When CaHfTa2O8 (P2, monoclinic) (under uniaxial strain of -2.4% in the [001] direction) is calculated with PBE, the longest Ta–X distance (X = first-shell neighbor) is 2.067 Å and the avg. transverse strain εT is 0.781 %.
When TaTi2Al6 (C222) is calculated with r2SCAN, the longest Ta–X distance (X = first-shell neighbor) is 2.905 Å.
We ran PBEsol on NdTaO4 (P2/c) (+1% biaxial strain in the (010) plane) and found that its longest Ta–X distance (X = first-shell neighbor) is 2.173 Å and its strain along the (010) plane normal is -0.987 %.
When TaNb5N6 (Imm2, orthorhombic) (under uniaxial strain of -2% in the [001] direction) is calculated with r2SCAN, the longest Ta–X distance (X = first-shell neighbor) is 2.223 Å and the avg. transverse strain εT is 0.448 %.
When Ta2NbVO10 (Pm, monoclinic) (under uniaxial strain of -0.75% in the [001] direction) is calculated with PBE, the longest Ta–X distance (X = first-shell neighbor) is 2.238 Å and the avg. transverse strain εT is 0.274 %.
We ran PBE on Ta3S4 (C2/m, monoclinic) (under uniaxial strain of +1% in the [100] direction) and found that its longest Ta–X distance (X = first-shell neighbor) is 2.838 Å and its avg. transverse strain εT is -0.288 %.
We ran PBEsol on ZrTaW2Si8 (C222, orthorhombic) (under uniaxial strain of -3% in the [100] direction) and found that its longest Ta–X distance (X = first-shell neighbor) is 3.229 Å and its avg. transverse strain εT is 0.740 %.
We ran PBE on ZrTaSi2 (Pmmm, orthorhombic) (at 16 GPa) and found that its longest Ta–X distance (X = first-shell neighbor) is 2.615 Å and its ΔV/V is -9.164 %.
When Ta2O5 (Pbam, orthorhombic) is calculated with LDA, the longest Ta–X distance (X = first-shell neighbor) is 2.021 Å.
When ordered Ta0.75Nb0.25C (C2/m, monoclinic) ((001) biaxial strain, ε = +1%) is calculated with r2SCAN, the longest Ta–X distance (X = first-shell neighbor) is 2.252 Å and the strain along the (001) plane normal is -0.548 %.
When TiTaSiGe (Pmmm, orthorhombic) is calculated with r2SCAN, the longest Ta–X distance (X = first-shell neighbor) is 2.966 Å.
When TaIrO4 (P21/c, monoclinic) (at 20 GPa) is calculated with r2SCAN, the longest Ta–X distance (X = first-shell neighbor) is 1.996 Å and the ΔV/V is -5.654 %.
We ran PBE+D3(BJ) on ordered TaW0.5Mo0.5S4 (Pmm2, orthorhombic) (under uniaxial strain of +1.6% in the [100] direction) and found that its longest Ta–X distance (X = first-shell neighbor) is 2.460 Å and its avg. transverse strain εT is -0.271 %.
We ran PBEsol on TaSbO5 (Pm) (-4.5% biaxial strain in the (001) plane) and found that its longest Ta–X distance (X = first-shell neighbor) is 2.197 Å and its strain along the (001) plane normal is 0.324 %.
We ran r²SCAN+D3(BJ) on ordered Ta0.5Nb0.5WSe4 (Pmm2, orthorhombic) ((010) biaxial strain, ε = -2.4%) and found that its longest Ta–X distance (X = first-shell neighbor) is 2.563 Å and its strain along the (010) plane normal is 0.894 %.
We ran PBE+D3(BJ) on 1T'-TaTe2 (C2/m, monoclinic) (under uniaxial strain of -1% in the [100] direction) and found that its longest Ta–X distance (X = first-shell neighbor) is 2.891 Å and its avg. transverse strain εT is 0.232 %.